Pb hopping along Si¹⁺-O-Si⁴⁺ at a Si(110)/SiO2 interface, model A (across 8: Si-O-Si 135°) was studied in HSE06 (CP2K, on relaxed structures, mesh: 1), where its final-state energy relative to the initial state of the hop equals 1.18 eV.
O hopping along O-Si⁴⁺-O at a Si(001)/SiO2 interface, model B (around 16: Si-O-Si 143° and 152°) at +2.0% strain with charge +1 was studied in HSE06 (CP2K, on relaxed structures, mesh: 1), where its final-state energy relative to the initial state of the hop equals 0.170 eV.
Within HSE06, S hopping along O-Si⁴⁺-O in amorphous SiO2, model D (around 128: Si-O-Si 150° and 133°) is found to have a final-state energy relative to the initial state of the hop of -1.70 eV.
the Si hop along Si⁰–Si³⁺–O (entry 17, d(Si–Si) = 2.34 Å, ∠Si–O–Si = 129°) in model H of the SiO<sub>2</sub>/Si(110) interface at a strain of -3.0% was studied in HSE06 (VASP, on relaxed structures, hybrid on mesh: True, mesh: 3), where its final-state energy relative to the initial state of the hop equals -0.330 eV.
O-to-O hopping of nitrogen across Si⁴⁺ in glassy SiO<sub>2</sub> (model A, around site 78, ∠SiOSi = 137° and 132°) was studied in HSE06 (VASP, on a learned potential's structure), where its final-state energy relative to the initial state of the hop equals -0.360 eV.
the P hop along Si(0)-Si(+1)-O (rough Si(001)/SiO<sub>2</sub> interface, entry #29, r(Si-Si) = 2.36 Å, θ(Si-O-Si) = 144°) was studied in HSE06 (CP2K, on relaxed structures, arrangements: 3, force limit: 0.02, mesh basis: TZV2P), where its final-state energy relative to the initial state of the hop equals -0.170 eV.
the Si²⁺–O–Si²⁺ diffusion pathway for Na across bridge 15 (Si–O–Si = 143°) at the model B Si(001)–SiO<sub>2</sub> interface (charge state +1) was studied in HSE06 (CP2K, on a learned potential's structure), where its final-state energy relative to the initial state of the hop equals -0.01 eV.
Within r2SCAN (VASP, on a learned potential's structure, mesh: 2), H hopping along Si⁰-Si³⁺-O at a Si(110)/SiO2 interface, model H (entry 52: Si-Si 2.31 Å, Si-O-Si 146°) at +1.0% strain with charge +1 is found to have a final-state energy relative to the initial state of the hop of 0.330 eV.
B migration in charge state +1 along the Si⁰–Si²⁺–O path at the Si(001)/SiO<sub>2</sub> interface (model A, entry 24, Si–Si bond length 2.32 Å, Si–O–Si bond angle 139°) was studied in HSE06, where its final-state energy relative to the initial state of the hop equals -0.790 eV.
Within HSE06, As hopping along Si³⁺-O-Si⁴⁺ at a Si(110)/SiO2 interface, model A (across 6: Si-O-Si 131°) is found to have a final-state energy relative to the initial state of the hop of 0.280 eV and an E<sub>m</sub> of 0.76 eV.
Within r2SCAN (CP2K, on a learned potential's structure), C migration along O-Si⁴⁺-O at the Si(110)/SiO<sub>2</sub> interface under +4.0% strain (model A, around site 8, Si-O-Si angles 129° and 153°) is found to have a final-state energy relative to the initial state of the hop of -0.640 eV.
Within HSE06, B hopping along Si⁰-Si³⁺-S(for O) at a Si(110)/SiO2 interface, model C (entry 1: Si-Si 2.43 Å, Si-O-Si 123°) at -3.0% strain with charge +1 is found to have a final-state energy relative to the initial state of the hop of 0.150 eV.
Within PET-MAD (a learned potential), Si hopping along Si³⁺-Ge(for O)-Si⁴⁺ at a Si(001)/SiO2 interface, model A (across 2: Si-O-Si 124°) is found to have a final-state energy relative to the initial state of the hop of -0.120 eV.
one Si atom moving along the O-Sn-O linkage, where tin substitutes for Si⁴⁺, around site 18 at the interface between (110) silicon and SiO<sub>2</sub> (model D, Si-O-Si angles 130° and 127°) was studied in r2SCAN (CP2K, relaxed, arrangements: 3), where its final-state energy relative to the initial state of the hop equals 0.320 eV.
Si hopping along Si⁴⁺-S(for O)-Si⁴⁺ in amorphous SiO2, model B (across 9: Si-O-Si 129°) at -3.9% strain with charge +1 was studied in HSE06 (VASP, on a learned potential's structure), where its final-state energy relative to the initial state of the hop equals 0.260 eV.
Within HSE06, O-to-O hopping of germanium across Si⁴⁺ in glassy SiO<sub>2</sub> (model A, around site 30, ∠SiOSi = 127° and 132°) is found to have a final-state energy relative to the initial state of the hop of 1.52 eV.
the O jump along Si³⁺–(AlH)_O–Ge_Si (Ge replacing Si³⁺) at the SiO<sub>2</sub>/Si(110) interface (model D, across, no. 13, θ(Si–O–Si) = 137°) was studied in HSE06 (CP2K, on relaxed structures, arrangements: 3), where its final-state energy relative to the initial state of the hop equals 1.71 eV.
Within HSE06, a-SiO<sub>2</sub> model B, O migration path NH-Ge-CH<sub>2</sub> (two O replaced by NH and CH<sub>2</sub>, Si(4+) replaced by Ge, around #1, Si-O-Si 117 and 130 deg, strain -2.1%) is found to have a final-state energy relative to the initial state of the hop of -1.44 eV and an E<sub>m</sub> of 2.82 eV.
Within HSE06, Pb hopping along Si⁰-Ge(for Si²⁺)-O at a rough Si(001)/SiO2 interface (entry 3: Si-Si 2.34 Å, Si-O-Si 128°) at +2.5% strain is found to have a final-state energy relative to the initial state of the hop of -1.62 eV.
Within HSE06 (VASP, on relaxed structures, arrangements: 3, mesh: 3), F diffusion hop via Si⁰–Si³⁺–O at the SiO<sub>2</sub>/Si(111) interface (q = -1, model A, entry 45, d(Si–Si) = 2.36 Å, ∠Si–O–Si = 141°) is found to have a final-state energy relative to the initial state of the hop of -1.52 eV.